Simulation summary

cesium hexachlorogermanate (Fm-3m), S on the Cl site (S_{Cl}) by r2SCAN+rVV10 with HSE06 band edges → emission linewidth at room temperature for hole capture by the -1 charge state 0.46 eV